At the DFT (r2SCAN) level, Rb3FeS3 in #64 shows a cell volume per atom of 30.8 Å³ per atom.